compound & system & theory & remark & E$_a$ from the adsorbed state [eV] & saddle-point energy relative to the isolated reactants [eV] \\
\hline
chlorinated m-HfO$_2$($\bar{1}$11) (2.3 terminal Cl/nm², 6.9 bridging Cl/nm²) & reaction Cl* + MoO2Cl2 → MoO2Cl3* (bound by one of its O in the place of that Cl), A = 1.31 nm² per cell & r2SCAN+rVV10 & this method missed its lab check on barriers; includes the strain of a crowded layer & 0.61 & 0.13 \\